We ran PBEsol on YNa2SbTe4 (space group P2/m, no. 10) (remark: doubtful) and found that its εs is 28. When NaSr2InI2Br4 (space group P1) is calculated with r2SCAN, the εs is 9. When GaScO3 (space group Pcca, no. 54) is calculated with r2SCAN, the εs is 19. When Zn2MgSSeTe (space group P1, no. 1) is calculated with PBEsol (remark: doubtful), the εs is 10. When In2ZnS2TeSe (space group P1, no. 1) is calculated with PBEsol (remark: doubtful), the εs is 12. We ran PBEsol on Y2CN2O2 (space group P63/mmc, no. 194) (uniaxially strained by +2.25% along [0001]) and found that its εs is 12. When Ba2Nb2O7 (space group C2/m) (+3% uniaxial strain along [010]) is calculated with r²SCAN+D3(BJ), the εs is 8. When NbK3S4 (space group I-43m, no. 217) is calculated with PBEsol, the εs is 10. We ran PBEsol on ordered Mg0.25Zn0.75Se (space group P-4m2, no. 115) and found that its εs is 9. We ran PBEsol on Ag2NbAsO6 (space group P-1) and found that its εs is 14. Experimentally, unstrained MgTe (β, wurtzite, P63mc) has a static permittivity of 6.1. We ran r²SCAN+D3(BJ)-ATM on NiAs-type MgTe (space group P63/mmc) (+1.5% shear strain between [1-100] and [11-20]) and found that its εs is 17. We ran PBEsol on B4As3P (space group P-43m, no. 215) (remark: doubtful) and found that its εs is 10. We ran PBEsol on ordered Mg0.25Zn0.75Te0.25S0.5Se0.25 (space group Amm2, no. 38) (remark: doubtful) and found that its εs is 10. We ran r2SCAN on TiRb2Br4Cl2 (space group I4/mmm, no. 139) and found that its εs is 8. We ran PBEsol on MgCs2I2Cl2 (space group I4/mmm, no. 139) (uniaxial strain ∥ [100]: -2.25%, transverse dimensions constant) and found that its εs is 8. When Sc2ZnSnO6 (space group R3) (+1% uniaxial strain along [0001]) is calculated with r2SCAN, the εs is 17. When ordered Cs0.5K0.5AgO2 (space group C2, no. 5) ((001) biaxial strain, ε = -1%) is calculated with PBEsol, the εs is 7. We ran r2SCAN on AlScCuAgS4 (space group I-4, no. 82) and found that its εs is 9. When InNaS2 (space group R3m, no. 160) is calculated with PBEsol, the εs is 15. When ScCsS2 (space group R-3m, no. 166) is calculated with PBEsol, the εs is 15. We ran PBEsol on ordered Ca0.25Sr0.75S (space group P4/mmm, no. 123) (+3% biaxial strain in (100), no Poisson relaxation) and found that its εs is 15. We ran PBEsol on CdCl3 (space group C2, no. 5) and found that its εs is 7. When Nb2Ca3O8 (phase not stated) is measured, the static permittivity is 38 (ceramic, at 5.9 GHz). We ran PBEsol on Nb2Ca3O8 (space group C2/m, no. 12) and found that its εs is 9. We ran r²SCAN+D3(BJ)-ATM on Ga3ScO6 (space group R-3) and found that its εs is 42. We ran PBEsol on Na2PbSnCl6 (space group R3) (-1% uniaxial strain along [0001]) and found that its εs is 19. In experiments on unstrained BaO2 (C11, I4/mmm), the static permittivity is 10.7 (at 2 MHz). We ran PBEsol on tetragonal BaO2 (space group I4/mmm, no. 139) (under +1.2% shear between [001] and [110]) and found that its εs is 16. As measured, CaGeO3 (phase not stated) has a static permittivity of 8.9 (ceramic, at 10 GHz). When CaGeO3 (space group R-3, no. 148) is calculated with r2SCAN, the εs is 11. When GaInCaTe2S2 (space group P1, no. 1) is calculated with r2SCAN, the εs is 11. We ran r2SCAN on BaZrWO6 (space group P312) and found that its εs is 17. When TaAlO4 (space group C2/m, no. 12) (at the lattice parameters of GaTaO4) is calculated with PBEsol, the εs is 13. When RbKLi2Se2 (space group P4mm) (+3% biaxial strain in the (110) plane) is calculated with LDA, the εs is 9. When IrSbP (space group P21/c) (-1.5% biaxial strain in the (001) plane) is calculated with PBEsol (remark: doubtful), the εs is 27.